First-principles data

CrVO4-type InPO4, Si substituting for In (Si_In), 1/6 substitution by HSE (remark: doubtful: it includes the strain energy of another functional's geometry) -> ΔE_sub 1.4 eV
Ru2LaMgGe2 [P4mm], Cu substituting for Ru (Cu_Ru), 1/8 substitution by r2SCAN+rVV10 -> ΔE_sub 1.2 eV
Mo4TaS6Se4 [Cm], I substituting for Se (I_Se) (site 2 of 4), 1/8 substitution by HSE06+D3(BJ) -> ΔE_sub 0.4 eV
InSe [Pmmn], Pb substituting for In (Pb_In) (6-fold site), 1/12 substitution by r²SCAN -> ΔE_sub 0.0 eV